DFT results

PET-OMAD-S (machine-learned potential) run on NbTi3 (space group I4/mmm) (remark: doubtful: it relaxed to a cell whose proportions differ from the given one's by over 8%) finished: elastic constant C11 = 112.6 GPa, elastic constant C12 = 123.4 GPa, elastic constant C13 = 92.02 GPa, elastic constant C33 = 187.4 GPa, elastic constant C44 = 36.25 GPa
MACE-MPA-0 (machine-learned potential) run on SrGeP (space group P4/nmm) (remark: doubtful: the cell is unstable against strain in DFT) finished: elastic constant C11 = 70.44 GPa, elastic constant C12 = 32.02 GPa, elastic constant C13 = 4.37 GPa, elastic constant C33 = 99.02 GPa, elastic constant C44 = -28.81 GPa